Simulation summary

* Ag1 As1 S1(001) (space group Pnma), 14.8 Å slab: LAK (remark: doubtful: it includes the strain energy of another functional's geometry) surface energy 0.84 J/m²